Calculated properties

crystal, system, functional, remark, "log10 of the net rate per site in s⁻¹ at 150 °C, for this reaction in the absence of competing ones", "log10 of the net rate per site in s⁻¹ at 250 °C, for this reaction in the absence of competing ones", "log10 of the net rate per site in s⁻¹ at 350 °C, for this reaction in the absence of competing ones", "log10 of the net rate per site in s⁻¹ at 450 °C, for this reaction in the absence of competing ones"
"TiN (100), bare", "reaction C6H9* + H2O → hexyne + OH* at a full inhibitor layer of 3-hexyne (bound by hexyne → C6H9* + ½ H2; 2.8 per nm²), supercell area 1.78 nm², p_gas = 10 Pa", transition-state theory on optB88-vdW//r2SCAN+rVV10, r2SCAN+rVV10 missed its lab check on layers' densities and losses; the loss may only thin the layer, 3.6, 4.7, 4.5, 4.2
amorphous SiO2 with 4.1 OH/nm², "reaction O-H* + MoO2Br2 → O-MoO2Br* + HBr, supercell area 1.45 nm², p_gas = 10 Pa", transition-state theory on r2SCAN+rVV10, this method missed its lab check on sticking probabilities; one patch of a glass that a learned potential made; the slab has a lower form, -0.3, -0.5, -0.6, -0.7